Computed values

r2SCAN meta-GGA gives an O atom (bonded to 1 In and 2 Ga; 2.88 Å from the defect) at an O vacancy holding one H (charge -1; as H on metal; the missing O was bonded to 1 Ga and 3 Zn; nearest metals Zn at 1.8 Å, Zn at 1.9 Å, Zn at 2.0 Å, Ga at 3.0 Å and In at 3.3 Å) in InGaZnO4 with an amorphous structure (remark: not checked against measurements; a learned potential made the glass; it may ionize in a larger cell; metals trap two of the electrons, and in HSE06 such forms are almost never as stable as charge +1; without the cell's charged background, about 0.2 eV higher per unit of positive charge; with the core hole its sign may differ) an initial-state oxygen 1s core-electron binding energy minus its mean value in the film without defects of -0.20 eV and an O 1s binding energy shift in the initial-state approximation, relative to the same atom without the defect of 0.09 eV.